Computed values

* NaSc3HgSb3As (R3m): PBE bulk modulus 38 GPa
* Pb2ZrHfO6 (R3m): MACE-MPA-0 (machine-learned potential) formation energy from the elements -2.66 eV atom⁻¹
* vacancy-ordered double perovskite cesium hexaiodotellurate(IV), (1 1 1) surface, slab thickness = 13.4 Å: r2SCAN specific surface energy 0.06 J m-2
* Ir2P (Fm-3m), Sb substituting for P, 1 in 8: r2SCAN electronic density of states near the Fermi level (within about 0.4 eV) 0.320 states/eV per atom
* intermetallic Li2MgTl (Fm-3m, cubic), (1 1 0) surface, slab thickness = 7.1 Å: PET-MAD-S 1.6 (machine-learned potential) specific surface energy 0.66 J m-2
* phi-AgIn2 (I4/mcm, tetragonal), (1 0 1) surface, slab thickness = 8.9 Å: PW91 (remark: doubtful) electronic density of states near the Fermi level (within about 0.2 eV) 0.347 states/eV per atom
* ScAl2N3 (Immm), neutral Al vacancy, 30-atom cell, from the pure elements: r2SCAN energy of formation 7.94 eV
* CsRbI2 (cesium rubidium iodide) (R-3m, rhombohedral), (11-20) surface, slab thickness = 13.5 Å: HSE06@PBE ionisation energy 5.84 eV
* CsRbCu2O4 (cesium rubidium copper oxide) (Amm2, orthorhombic): PBEsol average electron effective mass 1.46 m_e
* Ge2C3 (R3m, rhombohedral), nanosheet, layer count 2: rev-vdW-DF2 theoretical band gap Eg 0.00 eV
* InAlN2 (indium aluminum nitride) (P3m1, trigonal), silicon replacing aluminum (site 2 of 2), site fraction 1/8: SevenNet-l3i5 (machine-learned potential) energy of substitution 0.95 eV
* GaAlP2 (Cm): revPBE+D3(BJ) (remark: doubtful: it includes the strain energy of another functional's geometry) formation energy from the elements -0.44 eV atom⁻¹